First-principles data

Q: What does r2SCAN-D4//ωB97X-D3(BJ) give for the Hf(NH$_2$)⁺ + Cl + 2e⁻ channel in electron ionization of gaseous HfCl(NH$_2$) (remark: not checked against measurements; the spin-orbit correction may lower a closed shell slightly too much)?
A: The thermochemical threshold at 0 K is 11.52 eV.

Task: estimate the B2GP-PLYP-D3(BJ)//ωB97X-D3(BJ) result for the gas-phase dissociative ionization e⁻ + Ti(OMe)3(SMe) → Ti(OMe)3 + SMe⁺ + 2 e⁻ (remark: not checked against measurements).
Answer: thermochemical threshold at 0 K 12.16 eV

Task: estimate the PBE0-D3(BJ)//ωB97X-D3(BJ) result for the gas-phase dissociative ionization e⁻ + PhEt → Ph + C2H5⁺ + 2 e⁻ (parent molecule: ethylbenzene).
Answer: thermochemical threshold at 0 K 12.36 eV

Task: estimate the r2SCAN-D4//ωB97X-D3(BJ) result for the gas-phase dissociative electron attachment e⁻ + Ir(EtCp)(C2H4) → Ir(C2H4)⁻ + EtCp (remark: not checked against measurements; a ground state's spin is unsure).
Answer: thermochemical threshold at 0 K 3.14 eV